CsRbCdSnCl6 in No. 146 by r2SCAN+rVV10 -> volume 30.4 Å³/atom